Calculated properties

Crystal; Symmetry; System; Functional; B–F bond length at the defect [Å]; Total spin magnetic moment [μB]
4H-SiC; P6₃mc; B(C)–Fᵢ, 4H polytype, charge 0, Cs symmetry; r²SCAN; 1.479; 0